DFT results

Calculations on HfZrGe2O8 (I-4) (at 5 GPa) with PBE yield a calculated band gap of 4.0 eV.